titanium monoselenide (space group No. 194), +1.2% biaxial strain in the (0001) plane by WC → computed E_gap 0.00 eV
GaB2P3 (space group No. 119) by PBEsol → directionally averaged hole effective mass (harmonic mean) 0.255 m_e
Hf2TiMoSi4 (space group No. 6), +2% biaxial strain in the (001) plane by r2SCAN → a-axis lattice constant 5.176 Å, lattice constant b 3.789 Å, c-axis lattice parameter 6.516 Å, density ρ 7.967 g/cm3, mean distance to the closest neighbouring atom 2.537 Å, minimum distance from Mo to its nearest neighbors 2.630 Å
rutile tin dioxide (space group No. 136), -3% uniaxial strain along [001], other dimensions held by HSE06@PBE → computed E_gap 3.16 eV; vs observed: unstrained SnO2 (P42/mnm): band gap = 3.6 eV (bulk)